First-principles data

TiNi6Si (space group Fm-3m) was studied in DFT (r2SCAN), where its bulk modulus equals 225 GPa. Within DFT (r2SCAN), Ba7Ta6O21 (space group C2/m) is found to have a bulk modulus of 121 GPa. Eu3GaO (space group P2_1/m) was studied in DFT (r2SCAN), where its bulk modulus equals 47 GPa. Within r2SCAN+rVV10, Ba4Zn5As4O3 (space group Pmna) is found to have a bulk modulus of 59 GPa.